Computed values

Formula; Symmetry; Case; observed; Method; Remark; Result
Fe3CoPd4Ni4; Pmm2; -1.6% biaxial strain in the (001) plane; -; DFT (PBEsol); -; cell volume per atom 12.0 Å3/atom
MoVS4; -; sheet, -1% uniaxial strain in its plane, at right angles to a shortest lattice vector; -; vdW-DF; -; calculated bandgap energy 0.00 eV
WRuO4; Cmmm; +2.4% biaxial strain in (001), no Poisson relaxation; -; DFT (PBEsol); -; calculated bandgap energy 0.00 eV
Si6CGe5; P3m1; +0.8% biaxial strain in the (0001) plane; -; DFT (PBE); -; "lattice parameter along the a axis 3.877 angstrom; unit-cell edge length c 18.82 angstrom; crystal density 3.686 g/cm³; average nearest-neighbor distance ⟨dNN⟩ 2.306 angstrom; shortest Si–neighbor distance in the first coordination shell 1.906 angstrom; largest Si–ligand distance in the first coordination shell 2.425 angstrom"
Sc2O3 (scandia); R-3c; +2% [0001] uniaxial strain, lateral dimensions fixed; unstrained Sc2O3 (Ia-3): electronic permittivity 4 (from n squared), refractive index 1.91; DFT (PBEsol); -; "frequency of the lowest Γ-point optical mode (negative values denote imaginary frequencies) 194.9 cm^-1; average electronic part of the relative permittivity 4.820; long-wavelength refractive index n∞ averaged over polarisation directions 2.195; ne − no -0.069"
MgFeO3; R-3; uniaxial strain ε = +1% along [0001]; -; DFT (PBEsol); -; mean transverse strain ε_trans -0.240 %
SiGe; R-3m; on the lattice of SiSn; -; DFT (PBEsol); -; "Hill-averaged shear modulus GH 38.45 GPa; polycrystalline Young's modulus (Hill) 70.62 GPa; elastic constant C11 73.33 GPa; elastic constant C12 -5.14 GPa; elastic constant C13 -7.48 GPa; elastic constant C33 75.68 GPa"
Ti2VS4Se2; P3m1; -; -; DFT (r2SCAN); doubtful: it includes the strain energy of another functional's geometry; formation enthalpy -1.23 eV per atom
AlCu; R-3m; -; -; EAM (force field); "doubtful: it relaxed to a cell whose proportions differ from the given one's by over 8%; without LO-TO splitting"; highest Γ-point phonon frequency 279 cm^-1
WMoTe4; P-6m2; at 3 GPa; -; r2SCAN+rVV10; -; cell volume per atom 24.2 Å3/atom
Mn3AuZn4; Cmmm; -; -; SevenNet-l3i5 (machine-learned potential); -; formation enthalpy 0.00 eV per atom
Ca2FeSbO6; P21/m; 4.5 GPa; -; DFT (PBE); not the ground state; "D(E) averaged from about 0.4 eV below to about 0.4 eV above EF 0.205 states/eV per atom; degree of spin polarisation around EF -51.75 %; largest single-site spin moment (m_max) 3.630 Bohr magnetons"